Computed values

a-Hf-Si-Zr-O-N (cation ratio Hf:Si:Zr = 61:24:15, N/(N+O) = 0.23) was studied in r2SCAN+rVV10 (remark: a learned potential made the glass), where its density equals 7.45 g/cm³.